Calculated properties

When a Zn atom (bonded to 4 O; 3.77 Å from the defect) at an O vacancy holding one H (charge +1; as H on metal; the missing O was bonded to 1 Ga and 3 Zn; nearest metals Ga at 1.7 Å, Zn at 2.0 Å, Zn at 2.1 Å, Zn at 2.6 Å and Zn at 3.4 Å) in amorphous InGaZnO_x (In/Ga/Zn molar ratio 1/3/6) is calculated with HSE06 on r2SCAN geometries (remark: such values missed their lab check; a learned potential made the glass), the quadrupole coupling C_Q of ⁶⁷Zn is 15.2 MHz.
We ran r2SCAN meta-GGA on an O atom (bonded to 1 In, 2 Ga and 1 Zn; 2.80 Å from the defect) at an O vacancy holding one H (charge +1; as H on metal; the missing O was bonded to 2 In and 1 Ga; nearest metals Ga at 1.9 Å, In at 1.9 Å, In at 2.5 Å, Ga at 2.9 Å and Zn at 3.0 Å) in amorphous In-Ga-Zn oxide (In:Ga:Zn = 2:3:1) (remark: such values missed their lab check; a learned potential made the glass) and found that its quadrupole coupling C_Q of ¹⁷O is 3.14 MHz and its field-gradient asymmetry η is 0.39.
When substitutional rhodium on the aluminum site (RhAl) in alpha-Al<sub>2</sub>O<sub>3</sub> (charge -1, spin 1/2, about C1 symmetry, nucleus: O with 3 Al at 1.77 to 1.89 Å and 1 Rh at 2.16 Å, 2.16 Å from the atom with the most spin) is calculated with r2SCAN on HSE06 geometries (remark: in a test radical the isotropic part was over 25% off the all-electron value), the isotropic ¹⁷O hyperfine coupling a is -81.2 MHz and the axial ¹⁷O hyperfine coupling b (A∥ = a + 2b) is -14.7 MHz.
When cleavage along the (101) plane of IrSi (Pnma) (MnP-type, b < a < c) is calculated with r2SCAN meta-GGA (remark: this method missed its lab check; leaves out plastic flow and lattice trapping), the Griffith mode-I fracture toughness (lowest over the crack front's directions) is 1.07 MPa m^0.5 and the Griffith mode-I fracture toughness (highest over the crack front's directions) is 1.20 MPa m^0.5.
When a shorted capacitor of polar (Pca21) Hf0.5Zr0.5O2 (001) between W(110) electrodes (8 cation planes thick, ordered alloy, bcc W strained to fit the film, abrupt single-domain model, polarization counted from cubic fluorite, with Sr in place of all the outermost cations and 1 O removed for each outermost cation at its top interface) is calculated with LDA on r2SCAN+rVV10 geometries (remark: not checked against measurements; such voltages were far off in lab checks, mostly with the wrong sign), the built-in voltage (top electron barrier minus bottom, at zero displacement field) is -0.19 V.
When the cobalt interstitial (Co<sub>i</sub>) in Pb<sub>2</sub>ZrTiO<sub>6</sub> (R3m) is calculated with HSE06 hybrid DFT (remark: a lower state may be missing; the carriers may be the host's own; a charge may not be stable; a further charge may be stable; this method missed its lab check), the lowest stable charge is -1 e.
We ran r2SCAN meta-GGA on Ag on Zn's site next to Al on Zn's site in wurtzite ZnO (P63mc) (charge 0, atom: O with 1 Al at 1.74 Å, 2 Zn at 1.97 to 1.98 Å and 1 Ag at 2.37 Å, 1.7 Å from the defect) and found that its Bader charge of O (ground state) is -1.43 e and its change in the Bader charge of O (from the perfect crystal) is -0.16 e.
We ran DFT (PBEsol) on the band of the antisymmetric C-H stretch of CH2 bonded to C and O (one mode per cell) at the reacting site after the step O-H* + SiMe3(OEt) → O-SiMe2(OEt)* + CH4 on α-cristobalite SiO2(101) with 4.9 single silanols per nm² (1.6 nm² cell) (remark: such values missed their lab check in r2SCAN+rVV10; the product may have lower forms) and found that its harmonic wavenumber is 2966 cm-1.
When a C atom (bonded to 3 H and N; one of 2 alike) of intact adsorbed SiMe3(NMe2) on Ta<sub>2</sub>O<sub>5</sub> (amorphous, 4.7 surface OH per nm²) (adsorption density 0.79 nm⁻²) is calculated with PBEsol ΔSCF on r2SCAN+rVV10 geometries (remark: its lab check passed, but had no case like this; one small patch, and a learned potential made the glass; the surface is metastable, as it has a lower form; at best metastable, as a reacted form is lower), the core-level C 1s binding energy (from the vacuum level of the adsorbate-free surface, calibrated to one measured line) is 289.72 eV.
When a shorted capacitor of wurtzite Zn0.67Mg0.33O (0001) between Ti(0001) electrodes (8 cation planes thick, ordered alloy with zigzag chains of the rarer cation, hcp Ti strained to fit the film, single domain) is calculated with PBEsol on r2SCAN+rVV10 geometries (remark: not checked against measurements; an electrode reconstructed; an interface reacted; a band edge is near the Fermi level in r2SCAN+rVV10, so carriers may spill into the film), the out-of-plane electric field in the film (negative if it opposes the polarization) is 1.1 MV/cm.
We ran HSE06 on r2SCAN geometries on an In atom (bonded to 6 O; to 5 O without the defect; 3.37 Å from the defect) at interstitial H (charge +1; as a hydroxyl; nearest metals Zn at 2.5 Å, In at 2.6 Å, In at 2.7 Å, In at 2.9 Å and In at 3.1 Å) in amorphous indium zinc oxide with an atomic In:Zn ratio of 5:1 (remark: such values missed their lab check, which had only other elements; a learned potential made the glass) and found that its quadrupole coupling C_Q of ¹¹⁵In is 234 MHz.
When a rutile TiO<sub>2</sub> supercell (16 formula units) with 3 Sb and 1 Li substituting for Ti atoms (most stable configuration found, cell and ions fully relaxed, C2 symmetry, ideal rutile axes (a ≤ b)) is calculated with PBEsol on r2SCAN+rVV10 geometries (remark: not checked against measurements; the rutile cell can't hold a distortion that may lower it), the mean Born effective charge of Ti along a is 5.62 e, the mean Born effective charge of Ti along b is 5.71 e, the mean Born effective charge of Ti along c is 7.07 e, the mean Born effective charge of Sb along a is 5.79 e, the mean Born effective charge of Sb along b is 5.69 e and the mean Born effective charge of Sb along c is 5.46 e.
We ran LAK ΔSCF on r2SCAN geometries on an In atom (neighbours O at 2.08, 2.17, 2.18, 2.24 and 2.26 Å; H at 1.96 Å; nearest metal In at 3.16 Å; 1.96 Å from the defect) at an O vacancy holding two H (charge +2; as one H on metal and a hydroxyl; the missing O was bonded to 4 In; nearest metals In at 2.1 Å, In at 2.3 Å, In at 2.3 Å, In at 2.6 Å and Ga at 3.5 Å) in amorphous InGaZnO_x (In/Ga/Zn molar ratio 3/1/2) (remark: not checked against measurements; a learned potential made the glass; without the cell's charged background, about 0.2 eV higher per unit of positive charge) and found that its core-level In 3d binding-energy shift (relative to its element's mean in the defect-free film) is -0.10 eV.
We ran ωB97M-V//ωB97X-D3(BJ) on the gas-phase ion-pair formation e⁻ + NiH(dmamp) → NiH⁻ + dmamp⁺ (rearranged) + e⁻ (dmamp: 1-dimethylamino-2-methyl-2-propoxo) (remark: not checked against measurements; a ground state's spin is unsure) and found that its thermochemical threshold energy at 0 K is 7.91 eV.
We ran r2SCAN ΔSCF on r2SCAN+rVV10 geometries on a C atom (bonded to H, N and C; one of 2 alike) of intact adsorbed pyridine on hexagonal La<sub>2</sub>O<sub>3</sub> with a bare (0001) surface (adsorption density 0.83 nm⁻²) (remark: not checked against measurements) and found that its initial-state part of the C 1s shift (relative to C bonded to H, N and C in gaseous pyridine) is 1.01 eV.
When oxygen vacancy near the a-La<sub>2</sub>O<sub>3</sub>/a-HfO<sub>2</sub> interface (4.9 Å deep in the a-La<sub>2</sub>O<sub>3</sub> layer measured from interface 1, bonded to 4 La) is calculated with TASK (remark: one site in one model; not converged with the cell's size; the same calculation in HSE06 missed its lab check), the effective correlation energy U (charge 0) is 0.18 eV.
We ran r2SCAN+rVV10 on an MFM capacitor at V = 0 (film: Pca21 Hf<sub>0.5</sub>Zr<sub>0.5</sub>O<sub>2</sub> (001), both electrodes: TiB<sub>2</sub> (0001) with Ti termination) (8 cation planes thick, ordered alloy, AlB2-type TiB2 strained to fit the film, abrupt single-domain model, polarization counted from cubic fluorite, polarized from bottom to top, with one O moved from the film's outermost layer into the electrode at the bottom interface, one per 79 Å², neutral cell, planes counted from the interface that the polarization points away from) (remark: not checked against measurements) and found that its density of states at the Fermi level in cation plane 1 is 0.14 per eV per cation, its density of states at the Fermi level in cation plane 2 is 0.015 per eV per cation, its density of states at the Fermi level in cation plane 3 is 0.0017 per eV per cation, its density of states at the Fermi level in cation plane 4 is 0.0020 per eV per cation, its density of states at the Fermi level in cation plane 5 is 0.012 per eV per cation and its density of states at the Fermi level in cation plane 6 is 0.13 per eV per cation.
When an Au atom inserted into amorphous Ta<sub>2</sub>N (relaxed from the largest voids, site-averaged) is calculated with PBEsol on r2SCAN geometries (remark: the same calculation in r2SCAN missed its lab check; a learned potential made the glass; other atoms move most in some hops; an estimate, as the glass settled further at some sites; some hops don't start from their lowest state; single hops understate the barrier to diffusion), the solution energy at the easiest hop's saddle (against bulk Au) is 2.18 eV.
When dissociative ionization of gaseous TeCl(NiPr<sub>2</sub>) to TeCl⁺ + NiPr<sub>2</sub> + 2e⁻ by electron impact is calculated with r2SCAN-D4//ωB97X-D3(BJ) (remark: not checked against measurements), the thermochemical threshold energy at 0 K is 10.59 eV.
When the 11 O atoms (those within 4 Å of the defect) at an O vacancy (charge 0; the missing O was bonded to 4 In; nearest metals In at 1.7 Å, In at 2.0 Å, In at 2.3 Å, In at 2.7 Å and In at 3.4 Å) in amorphous In2O3 is calculated with r2SCAN meta-GGA (remark: not checked against measurements; a learned potential made the glass), the mean initial-state O 1s binding-energy shift (relative to the same atoms without the defect) is 0.08 eV.
When an O atom (bonded to 3 In and 1 Zn at 1.95 to 2.23 Å) in amorphous In-Ga-Zn oxide (In:Ga:Zn = 2:1:2) (defect-free, quenched sample 7) is calculated with r2SCAN meta-GGA (remark: such values missed their lab check; a learned potential made the glass), the quadrupole coupling C_Q of ¹⁷O is -1.99 MHz and the field-gradient asymmetry η is 0.72.
When polar orthorhombic (Pca21) HfO2 with La on 12.5% of the cation sites and compensating vacancies on 3.12% of the O sites, with the dopants filling adjacent cation planes in turn, normal to the polar phase's a axis (stress-free, Hf28La4O62 cell, uniform polarization reversal with the polar and spacer layers swapping roles) is calculated with r2SCAN meta-GGA (remark: not checked against measurements), the switching barrier is 70.7 meV per formula unit, the energy of the reversed state relative to the start, with the dopants left in place is 45.9 meV per formula unit and the spontaneous polarization (half the charge switched along c) is 42.4 μC/cm².
When a single Au adatom at a close-packed step on the Al(100) surface is calculated with RPBE (remark: the same calculation in r2SCAN+rVV10 missed its lab check on metal adatoms), the adsorption energy at the step's foot, from the free atom (negative if bound) is -3.386 eV.
When Mg at the coincidence interface of Ru(0001) with N-terminated WC-type TaN(0001) (one solute atom per 1.01 nm², matched at 16:13 surface cells, rotated by 13.9°, TaN strained by 2.2% and 2.2%) is calculated with r2SCAN meta-GGA (remark: not checked against measurements; an idealized interface, with no sites tried inside the TaN), the segregation energy from a substitutional site in bulk Ru (negative if bound) (most stable site) is -2.26 eV.